Simulation summary

At the PET-OMat-S+D3(BJ) (machine-learned potential) level, Na2CuRhCl6 (R3) (remark: doubtful: it relaxed to a cell whose proportions differ from the given one's by over 8%) shows an elastic stiffness coefficient c44 of 8.22 GPa, a νH of 0.335, a polycrystalline longitudinal sound velocity of 3.420 km s⁻¹, a transverse acoustic velocity vT in polycrystalline form of 1.702 km s⁻¹ and a θD from the mean sound velocity of 203.9 K. According to PET-OMat-S (machine-learned potential), Mg2ScZrAu2In2 (P-4m2) has an elastic stiffness coefficient c44 of 41.52 GPa, a νH of 0.362, a polycrystalline longitudinal sound velocity of 3.701 km s⁻¹, a transverse acoustic velocity vT in polycrystalline form of 1.721 km s⁻¹ and a θD from the mean sound velocity of 211.0 K. At the SevenNet-0 (machine-learned potential) level, Y4Ga2Al (R-3m) shows an elastic stiffness coefficient c44 of 14.25 GPa, a νH of 0.380, a polycrystalline longitudinal sound velocity of 3.956 km s⁻¹, a transverse acoustic velocity vT in polycrystalline form of 1.742 km s⁻¹ and a θD from the mean sound velocity of 196.7 K. According to PET-OMat-S (machine-learned potential), Ba2SrCaAu (P4/mmm) has an elastic stiffness coefficient c44 of 9.21 GPa, a νH of 0.266, a polycrystalline longitudinal sound velocity of 2.734 km s⁻¹, a transverse acoustic velocity vT in polycrystalline form of 1.544 km s⁻¹ and a θD from the mean sound velocity of 138.8 K. At the PBEsol level, MgScCu2 (Fm-3m) shows an elastic stiffness coefficient c44 of 56.16 GPa, a νH of 0.301, a polycrystalline longitudinal sound velocity of 5.259 km s⁻¹, a transverse acoustic velocity vT in polycrystalline form of 2.803 km s⁻¹ and a θD from the mean sound velocity of 372.2 K. At the MACE-MPA-0 (machine-learned potential) level, KLiCdO2 (P3m1) shows an elastic stiffness coefficient c44 of 25.10 GPa, a νH of 0.280, a polycrystalline longitudinal sound velocity of 4.567 km s⁻¹, a transverse acoustic velocity vT in polycrystalline form of 2.527 km s⁻¹ and a θD from the mean sound velocity of 338.1 K. According to MACE-MPA-0 (machine-learned potential), RbScHgBr6 (P312) has an elastic stiffness coefficient c44 of 3.13 GPa, a νH of 0.333, a polycrystalline longitudinal sound velocity of 1.985 km s⁻¹, a transverse acoustic velocity vT in polycrystalline form of 0.994 km s⁻¹ and a θD from the mean sound velocity of 97.71 K. At the PET-OMat-S (machine-learned potential) level, Hg3SSe2 (I-4m2) shows an elastic stiffness coefficient c44 of 22.67 GPa, a νH of 0.342, a polycrystalline longitudinal sound velocity of 2.915 km s⁻¹, a transverse acoustic velocity vT in polycrystalline form of 1.428 km s⁻¹ and a θD from the mean sound velocity of 154.5 K.